DFT results

Ba3PtAs4 (Immm) by r²SCAN+rVV10 → plasma frequency 0.95 eV, rms Fermi velocity 2.21 ×10⁵ m/s, resistivity times mean free path 133 ×10⁻¹⁶ Ω m², lowest plasma frequency 0.36 eV, highest plasma frequency 1.38 eV, resistivity times mean free path along best axis 67.2 ×10⁻¹⁶ Ω m²
LaIn2Ga2 (I4/mmm) by r2SCAN → plasma frequency 5.27 eV, rms Fermi velocity 7.86 ×10⁵ m/s, resistivity times mean free path 14.9 ×10⁻¹⁶ Ω m², lowest plasma frequency 4.83 eV, highest plasma frequency 6.05 eV, resistivity times mean free path along best axis 11.2 ×10⁻¹⁶ Ω m²
PbAc2CoO6 (P2_1/c) by r²SCAN+U → distance to the next valence band of its spin 0.03 eV
CaPb3Cl4F4 (P4mm) by r2SCAN → electron mass (in the ab plane) 0.54 m_e, electron mass (along c) 0.55 m_e